DFT results

When RbSbClF₃ (P1̄) is calculated with r2SCAN with spin–orbit coupling, the r2SCAN gap with SOC is 4.55 eV.
We ran r2SCAN meta-GGA on Ag₂InSn (P4/mmm) and found that its DOS(EF) is 0.32 per eV per atom.
We ran r2SCAN meta-GGA on FeRh₄IrPt₂ (P2/m) and found that its per-atom electron population of the occupied Fe(3d) states is 6.4, its occupied Fe 3d band center relative to the Fermi level is -3.69 eV, its per-atom electron population of the occupied Rh(4d) states is 8.2, its occupied Rh 4d band center relative to the Fermi level is -2.94 eV, its per-atom electron population of the occupied Ir(5d) states is 7.9 and its occupied Ir 5d band center relative to the Fermi level is -3.63 eV.
When SrAg5Te4 (Immm) is calculated with r2SCAN+rVV10 (remark: metallic, and in good metals electrons carry most of the heat), the ratio of bulk modulus to shear modulus is 5.56, the longitudinal acoustic velocity is 2.82 km s⁻¹, the transverse sound velocity is 1.07 km s⁻¹, the mean sound velocity vm is 1.22 km s⁻¹, the θ_Debye is 120 K and the lower limit of lattice thermal conductivity is 0.30 W/m·K.
We ran r2SCAN meta-GGA on RhPt₃Al₂ (Pmc2₁) and found that its interband contribution to ε2 at 3 eV is 12 and its interband contribution to ε2 at 5 eV is 6.7.
When Nb₃Mo₅ (Im3̄m) is calculated with r2SCAN meta-GGA, the elastic stiffness constant C11 is 431 GPa, the elastic stiffness constant C12 is 142 GPa and the elastic stiffness constant C44 is 73.6 GPa.
We ran r2SCAN meta-GGA on TiAu2Zn (Fm-3m) and found that its N(EF) including spin-orbit coupling is 0.54 per eV per atom.
We ran r2SCAN+rVV10 on C₁₀H₈N₆O₇ (P1̄) and found that its CBM effective mass is 5.80 m_e.